Simulation summary

- InGaAlVAs4 in Pm, +2.4% uniaxial strain along [100]: SevenNet-0 (machine-learned potential) cell volume per atom 25.2 A^3/atom